a-GaZnO (Ga:Zn = 5:1), O atom (bonded to 3 Ga; 3.56 Å from the defect) at an O vacancy holding one H (charge +1; as H on metal; the missing O was bonded to 3 Ga; nearest metals Ga at 1.9 Å, Ga at 2.0 Å, Ga at 2.3 Å, Ga at 3.4 Å and Ga at 3.4 Å); r²SCAN (remark: such values missed their lab check; a learned potential made the glass); ¹⁷O C_Q 3.16 MHz; EFG asymmetry parameter η 0.50
a-InGaZnO (In:Ga:Zn = 1:4:1), O atom (bonded to 2 In and 1 Ga; 3.01 Å from the defect) at interstitial H (charge +1; as a hydroxyl; nearest metals Ga at 2.4 Å, Ga at 2.6 Å, In at 2.6 Å, Zn at 2.8 Å and In at 3.3 Å); LAK on r2SCAN geometries (remark: such values missed their lab check; a learned potential made the glass; includes a lasting rearrangement of the glass); ¹⁷O C_Q 5.44 MHz